Calculated properties

crystal  symmetry  method  result
PuCr2Tl3Te6  C2/m  r²SCAN+rVV10  Fermi-level density of states g(EF) in the presence of SOC 0.22 per eV per atom
Sc4SiC2Sb  P-6m2  DFT (r2SCAN)  Fermi-level density of states g(EF) in the presence of SOC 0.27 per eV per atom
BeFe2W  Fm-3m  DFT (r2SCAN)  Fermi-level density of states g(EF) in the presence of SOC 0.38 per eV per atom; cohesive energy with SOC 5.04 eV per atom
K2RhOs3O12  R-3m  DFT (r2SCAN)  Fermi-level density of states g(EF) in the presence of SOC 0.40 per eV per atom; cohesive energy with SOC 4.84 eV per atom
HfZr2Ni4As4  Pm  DFT (r2SCAN)  Fermi-level density of states g(EF) in the presence of SOC 0.18 per eV per atom
Ga2Au2Mg2Sr  R-3m  DFT (r2SCAN)  Fermi-level density of states g(EF) in the presence of SOC 0.41 per eV per atom
Sr2Al7Sn  P-4m2  DFT (r2SCAN)  Fermi-level density of states g(EF) in the presence of SOC 0.24 per eV per atom
TiHfSe4  P2/m  r²SCAN+rVV10  Fermi-level density of states g(EF) in the presence of SOC 0.05 per eV per atom